{"formula": "Ag at the coincidence interface of Mo(110) with Ti(0001)", "case": "one solute atom per 1.05 nm², matched at 15:14 surface cells, rotated by 0.4°, Ti strained by 1.4% and -0.6%", "xc": "r2SCAN meta-GGA", "remark": "not checked against measurements; an idealized interface, with no sites tried inside the Ti; the partner has distorted; a lower, rearranged form isn't counted; the host has moments that may be an artifact", "free-surface segregation energy of a solute from a substitutional site in bulk Mo to the Mo fracture surface (negative if bound) [eV]": -1.66}
{"formula": "In at the coincidence interface of Mo(110) with Ta-terminated WC-type TaN(0001)", "case": "one solute atom per 1.05 nm², matched at 15:14 surface cells, rotated by 0.4°, TaN strained by 1.4% and -0.7%", "xc": "r2SCAN meta-GGA", "remark": "not checked against measurements; an idealized interface, with no sites tried inside the TaN; the host has moments that may be an artifact", "free-surface segregation energy of a solute from a substitutional site in bulk Mo to the Mo fracture surface (negative if bound) [eV]": -2.24}